{"formula": "monoclinic ZrO2", "case": "Al–C complex (Al_Zr–C_O), charge +2, spin 1/2, on the O site with 3 Zr at a mean 2.09 Å, about C1 symmetry, nucleus: Zr with 6 O at 2.02 to 2.29 Å and 1 C at 2.63 Å, 2.63 Å from the atom with the most spin", "xc": "PBEsol on HSE06 geometries", "remark": "the isotropic part lacks core polarization", "anisotropic component (A∥ − A_iso)/2 of the ⁹¹Zr hyperfine tensor [MHz]": -8.21}
{"formula": "HfZrO4", "sg": "Pc", "case": "C on O's site next to Sc on Hf's site, polar orthorhombic phase, Hf and Zr in alternate (001) planes, charge +2, spin 1/2, on the O site with 1 Hf and 2 Zr at a mean 2.11 Å, about C1 symmetry, nucleus: Zr with 7 O at 2.09 to 2.26 Å, 3.21 Å from the atom with the most spin", "xc": "r²SCAN on HSE06 geometries", "remark": "the isotropic part lacks core polarization; in a test radical the isotropic part was over 25% off the all-electron value", "anisotropic component (A∥ − A_iso)/2 of the ⁹¹Zr hyperfine tensor [MHz]": -1.97}